Computed values

| crystal | space group | case | functional | remark | result |
|---|---|---|---|---|---|
| MoRu3Co2 | P-6m2 | - | PBEsol | - | near-Fermi-level density of states (DOS, window half-width ≈ 0.2 eV) 1.081 states/eV per atom; spin polarization near EF -0.38 %; G_VRH 142.1 GPa; Hill-averaged Young's modulus 366.3 GPa; elastic tensor component C11 479.0 GPa; elastic tensor component C12 203.6 GPa |
| ordered Cs0.4Li0.6I | C2/m, monoclinic | - | mTASK | - | computed minimum vertical band gap 7.118 eV |
| ScAgGa | P-6m2 | +1.5% uniaxial strain along [1-100], other dimensions held | HISS | - | near-Fermi-level density of states (DOS, window half-width ≈ 0.2 eV) 0.412 states/eV per atom; ⟨vF⟩ 6.354 10⁵ m/s; energy difference ΔE with respect to the unstrained lattice 2.601 meV/atom; uniaxial stress (tension positive) 2.773 GPa |
| TaWS3Te | P3m1, trigonal | +2% uniaxial strain along [1-100] | r2SCAN+D3(BJ) | - | wavenumber of the lowest-lying optical phonon at the Brillouin zone centre (negative if imaginary) 22.62 1/cm |
| Pd3In | Pm-3m | +2% uniaxial strain along [001] | TPSS | - | V/N 16.0 Å³/atom |
| CS2 | R-3c | - | HSE06+D3(BJ) | - | computed minimum vertical band gap 3.915 eV |
| CdSc2Ag | P4/mmm | - | PBEsol | - | bulk elastic modulus 83 GPa |
| ScZr2Ge6 | P6/mmm, hexagonal | - | PET-OMat-S (machine-learned potential) | - | wavenumber of the lowest-lying optical phonon at the Brillouin zone centre (negative if imaginary) -94.73 1/cm |
| AgInGeTe3S | P1, triclinic | - | PET-OMat-S (machine-learned potential) | - | bulk elastic modulus 22 GPa |
| BaLaCuSe3 | Cmcm, orthorhombic | on the lattice of BaYCuSe3 | HSE06 | without LO-TO splitting | ω_max(Γ) 218 1/cm |
| ordered PdAl0.5In1.5 | Pn-3m, cubic | - | PBEsol | - | near-Fermi-level density of states (DOS, window half-width ≈ 0.4 eV) 0.395 states/eV per atom; maximum phonon frequency at Γ (simulation cell) 202.0 1/cm; formation energy referenced to the Fm-3m phases of PdAl2 and PdIn2 47.73 meV/atom |
| Ti3RhCo2 | P4/mmm | - | LDA | doubtful | net magnetic moment μ 0.00 μ_B/atom |
| CaCu2 | Imma | - | r2SCAN | - | bulk elastic modulus 65 GPa |
| AgRuAu2 | I-4m2, tetragonal | - | LDA | - | computed band gap 0.00 eV |
| Bi3S3Te2 | I4/mmm, tetragonal | - | r2SCAN+D3(BJ) | - | wavenumber of the lowest-lying optical phonon at the Brillouin zone centre (negative if imaginary) -150.5 1/cm |
| AgCuO2 | C2/m, monoclinic | - | PBEsol | doubtful | intraband plasma frequency ωp (isotropic average) 2.098 eV |